Simulation summary

Within r2SCAN+rVV10, 2H-stacked WSe2 (P63/mmc) in which iron substitutes for 4.17% of the tungsten atoms (impurity density 6.7×10²⁰ cm⁻³) (bulk layered crystal, periodic array of neutral dopants, at the undoped r2SCAN+rVV10 lattice, lowest competing form, site symmetry mm2) (remark: not checked against measurements) is found to have an energy relative to the preferred form with site symmetry -6m2 of 0.080 eV, a mean bond distance between the iron atom and its first neighbours of 2.427 Å, a shortest Fe nearest-neighbor distance of 2.416 Å, a longest Fe nearest-neighbor bond length of 2.449 Å, a displacement of the Fe atom from its ideal lattice site of 0.11 Å and a supercell magnetic moment per dopant atom of 2 μ_B.